Calculated properties

Q: What does r²SCAN give for Ba2Ir3PtSb4 (space group P-4m2)?
A: The reflectance at 450 nm is 36 %, the reflectance at 550 nm is 42 %, the reflectance at 633 nm is 46 % and the reflectance at 650 nm is 49 %.